Calculated properties

Ag5InSn (P4/mmm)
functional: DFT-r2SCAN
occupation n_4d per Ag atom: 9.8
centroid of the occupied Ag 4d PDOS (EF = 0): -5.04 eV
occupation n_5s per In atom: 1.4
centroid of the occupied In 5s PDOS (EF = 0): -5.95 eV
occupation n_5p per In atom: 2.7
centroid of the occupied In 5p PDOS (EF = 0): -3.04 eV

RbSrLaBr6 (P-31c)
functional: r2SCAN+rVV10
occupation n_4p per Rb atom: 6.0
occupied Rb 4p band center relative to the valence band maximum: -8.68 eV
occupation n_5d per La atom: 1.6
occupation n_4f per La atom: 0.2
occupied La 4f band center relative to the valence band maximum: -0.49 eV
occupation n_4p per Br atom: 5.6

Ba3Ca4Au4 (Immm)
functional: DFT-r2SCAN
occupation n_5p per Ba atom: 6.0
centroid of the occupied Ba 5p PDOS (EF = 0): -14.37 eV
occupation n_5d per Au atom: 9.9
centroid of the occupied Au 5d PDOS (EF = 0): -4.75 eV

Ti2CuZn (Fm-3m)
functional: DFT-r2SCAN
occupation n_3d per Ti atom: 3.1
centroid of the occupied Ti 3d PDOS (EF = 0): -1.69 eV
occupation n_3d per Cu atom: 9.6
centroid of the occupied Cu 3d PDOS (EF = 0): -3.47 eV
occupation n_3d per Zn atom: 9.9
centroid of the occupied Zn 3d PDOS (EF = 0): -7.44 eV

Rb2(N3)Br (P4/mbm)
functional: r2SCAN+rVV10
occupation n_4p per Rb atom: 6.0
occupied Rb 4p band center relative to the valence band maximum: -9.83 eV
occupation n_2p per N atom: 3.3
occupied N 2p band center relative to the valence band maximum: -4.08 eV
occupation n_4p per Br atom: 5.8
occupied Br 4p band center relative to the valence band maximum: -1.49 eV

Rh2Pt8Sb (C2/m)
functional: DFT-r2SCAN
occupation n_4d per Rh atom: 8.2
centroid of the occupied Rh 4d PDOS (EF = 0): -2.66 eV
occupation n_5d per Pt atom: 9.0
centroid of the occupied Pt 5d PDOS (EF = 0): -3.47 eV
occupation n_5s per Sb atom: 1.6
centroid of the occupied Sb 5s PDOS (EF = 0): -10.80 eV

ordered K1.5Na0.5ZnGe (Pm)
functional: DFT-r2SCAN
occupation n_4p per Ge atom: 4.1
occupied Ge 4p band center relative to the valence band maximum: -1.39 eV

LaZn5 (P6/mmm)
functional: DFT-r2SCAN
occupation n_5d per La atom: 3.2
centroid of the occupied La 5d PDOS (EF = 0): -2.18 eV
occupation n_4f per La atom: 0.2
centroid of the occupied La 4f PDOS (EF = 0): -1.51 eV
occupation n_3d per Zn atom: 10
centroid of the occupied Zn 3d PDOS (EF = 0): -7.62 eV

CsErP4O12 (P21/c)
functional: DFT-r2SCAN
occupation n_5p per Cs atom: 6.0
occupied Cs 5p band center relative to the valence band maximum: -5.37 eV
occupation n_5d per Er atom: 1.1
occupied Er 5d band center relative to the valence band maximum: -3.55 eV
occupation n_3p per P atom: 1.1
occupied P 3p band center relative to the valence band maximum: -5.45 eV

Ag5PTe2Se4 (Amm2)
functional: r2SCAN+rVV10
occupation n_4d per Ag atom: 9.8
centroid of the occupied Ag 4d PDOS (EF = 0): -4.25 eV
occupation n_3p per P atom: 3.0
occupation n_5s per Te atom: 1.9
centroid of the occupied Te 5s PDOS (EF = 0): -11.58 eV
occupation n_5p per Te atom: 4.5

Ce2Fe17N3 (R-3m)
functional: DFT-r2SCAN
occupation n_2p per N atom: 4.2
centroid of the occupied N 2p PDOS (EF = 0): -5.26 eV

uklonskovite (NaMg(SO4)F·2H2O)
functional: DFT-r2SCAN
occupation n_2p per F atom: 5.9
occupied F 2p band center relative to the valence band maximum: -2.85 eV

SrMg3Al8 (P3m1)
functional: DFT-r2SCAN
occupation n_3p per Al atom: 2.5
centroid of the occupied Al 3p PDOS (EF = 0): -3.46 eV

Na3ZnB5O10 (P21/c)
functional: DFT-r2SCAN
occupation n_3d per Zn atom: 9.9
occupied Zn 3d band center relative to the valence band maximum: -3.55 eV
occupation n_2p per B atom: 1.1
occupied B 2p band center relative to the valence band maximum: -4.91 eV
occupation n_2p per O atom: 5.0
occupied O 2p band center relative to the valence band maximum: -2.91 eV

Co4GeAs3 (Pm)
functional: DFT-r2SCAN
occupation n_3d per Co atom: 8.0
centroid of the occupied Co 3d PDOS (EF = 0): -2.10 eV
occupation n_4s per Ge atom: 1.5
centroid of the occupied Ge 4s PDOS (EF = 0): -9.23 eV
occupation n_4p per Ge atom: 2.8
centroid of the occupied Ge 4p PDOS (EF = 0): -4.12 eV

RhPt9Al2 (P4/mmm)
functional: DFT-r2SCAN
occupation n_4d per Rh atom: 8.1
centroid of the occupied Rh 4d PDOS (EF = 0): -2.77 eV
occupation n_5d per Pt atom: 8.9
centroid of the occupied Pt 5d PDOS (EF = 0): -3.68 eV
occupation n_3p per Al atom: 2.1
centroid of the occupied Al 3p PDOS (EF = 0): -5.16 eV

KLi3PbO4 (P-1)
functional: DFT-r2SCAN
occupation n_3p per K atom: 5.9
occupied K 3p band center relative to the valence band maximum: -11.93 eV
occupation n_6s per Pb atom: 1.0
occupied Pb 6s band center relative to the valence band maximum: -6.37 eV
occupation n_6p per Pb atom: 1.0
occupied Pb 6p band center relative to the valence band maximum: -2.64 eV

C15H9NO4S (P-1)
functional: r2SCAN+rVV10
occupation n_2p per C atom: 2.6
occupied C 2p band center relative to the valence band maximum: -5.15 eV
occupation n_1s per H atom: 0.6
occupied H 1s band center relative to the valence band maximum: -6.26 eV
occupation n_2p per O atom: 4.6
occupied O 2p band center relative to the valence band maximum: -4.10 eV

Y4SiTe3 (Cmmm)
functional: r2SCAN+rVV10
occupation n_4d per Y atom: 2.1
centroid of the occupied Y 4d PDOS (EF = 0): -3.13 eV
occupation n_3p per Si atom: 3.3
centroid of the occupied Si 3p PDOS (EF = 0): -2.07 eV
occupation n_5s per Te atom: 1.6
centroid of the occupied Te 5s PDOS (EF = 0): -12.56 eV

Y4Ga2N (I4/mmm)
functional: DFT-r2SCAN
occupation n_4d per Y atom: 1.8
centroid of the occupied Y 4d PDOS (EF = 0): -1.92 eV
occupation n_4s per Ga atom: 1.2
centroid of the occupied Ga 4s PDOS (EF = 0): -5.91 eV
occupation n_4p per Ga atom: 2.6
centroid of the occupied Ga 4p PDOS (EF = 0): -1.16 eV

Cr(BF4)Cl (C2/m)
functional: r2SCAN+U+rVV10
occupation n_3d per Cr atom: 4.4
occupied Cr 3d band center relative to the valence band maximum: -1.12 eV
occupation n_2p per B atom: 0.8
occupied B 2p band center relative to the valence band maximum: -8.32 eV
occupation n_3p per Cl atom: 5.5
occupied Cl 3p band center relative to the valence band maximum: -3.08 eV

KSm2Sb3Se8 (Pnma)
functional: r2SCAN+rVV10
occupation n_4p per Se atom: 4.6
occupied Se 4p band center relative to the valence band maximum: -2.50 eV

CaYRh (I4mm)
functional: r2SCAN+rVV10
occupation n_4d per Y atom: 2.1
centroid of the occupied Y 4d PDOS (EF = 0): -1.84 eV
occupation n_4d per Rh atom: 8.6
centroid of the occupied Rh 4d PDOS (EF = 0): -2.36 eV

K9InSe7 (P21/c)
functional: r2SCAN+rVV10
occupation n_3p per K atom: 6.0
occupied K 3p band center relative to the valence band maximum: -13.41 eV
occupation n_5s per In atom: 1.0
occupied In 5s band center relative to the valence band maximum: -5.54 eV
occupation n_5p per In atom: 1.7
occupation n_4p per Se atom: 5.1